First-principles data

When AgPtW<sub>6</sub> (Pm-3) is calculated with PET-OMAD-S (machine-learned potential), the heat of formation is 0.27 eV atom⁻¹.

We ran MS1 on silver(I) dicyanamide (Cmcm) and found that its computed electronic band gap is 3.11 eV.